When Cs2IBr [Pmma] (2 + 2 superlattice) is calculated with GGA-PBEsol, the mean distance from Br to its 8 nearest neighbours is 3.750 Å.